{"compound": "interstitial C at the (10 -9 -1 7)/(5 -11 6 7) asymmetric grain boundary (22°) of hcp Ru", "system": "MLFF-screened site, rank 3 out of 101 counting from the most stable, areal solute concentration 0.84 atoms/nm²", "method": "r2SCAN", "remark": "not checked against measurements", "ΔE_seg (reference: solute at its most stable site in bulk Ru, negative = favourable) [eV]": -1.74}